First-principles data

| formula | space group | case | method | remark | result |
|---|---|---|---|---|---|
| MgO | Fm-3m | Na on Mg's site, charge -1, atom: Mg with 6 O at 2.00 to 2.11 Å, 4.2 Å from the defect | PBEsol ΔSCF on r2SCAN geometries | such values missed their lab check, which had only other elements; the frozen core may make Mg's shifts 10 to 20% too large | Mg 2p XPS chemical shift relative to the defect-free host -0.53 eV |
| ZB InP | - | substitutional Mg impurity at the In site neighboring a substitutional Sn impurity at the In site, charge 0, atom: Mg with 4 P at 2.50 to 2.55 Å, part of the defect | HSE06 ΔSCF on r2SCAN geometries | such values missed their lab check, which had only other elements; one k-point can split like atoms by about 0.3 eV; the frozen core may make Mg's shifts 10 to 20% too large | Mg 2p BE shift referenced to the magnesium-on-indium defect with charge -1 0.32 eV |